First-principles data

CaLa2Ag6 (P6/mmm) / r2SCAN meta-GGA / hyperbolic bandwidth 0.00 eV / avg. Im ε$_{inter}$ for λ from 800 to 2500 nm 38
SrCaAg$_2$ (Pmma, #51) / r2SCAN meta-GGA / hyperbolic bandwidth 0.00 eV / avg. Im ε$_{inter}$ for λ from 800 to 2500 nm 26
Sc3Zr2Al (Cmmm) / r2SCAN meta-GGA / hyperbolic bandwidth 0.00 eV / avg. Im ε$_{inter}$ for λ from 800 to 2500 nm 45
Y$_2$MgZn$_2$ (P4/mbm, #127) / r2SCAN meta-GGA / hyperbolic bandwidth 0.00 eV / avg. Im ε$_{inter}$ for λ from 800 to 2500 nm 39
SrRh$_3$Al$_2$ (P6/mmm, #191) / r2SCAN meta-GGA / hyperbolic bandwidth 0.00 eV / avg. Im ε$_{inter}$ for λ from 800 to 2500 nm 35
Zn$_5$Ga$_2$Al (Pbam, #55) / r2SCAN meta-GGA / hyperbolic bandwidth 0.00 eV / avg. Im ε$_{inter}$ for λ from 800 to 2500 nm 39
SrLa$_3$Al$_8$ (P3m1, #156) / r2SCAN meta-GGA / hyperbolic bandwidth 0.00 eV / avg. Im ε$_{inter}$ for λ from 800 to 2500 nm 43
CuAgZnAl (P4mm) / r2SCAN meta-GGA / hyperbolic bandwidth 0.00 eV / avg. Im ε$_{inter}$ for λ from 800 to 2500 nm 25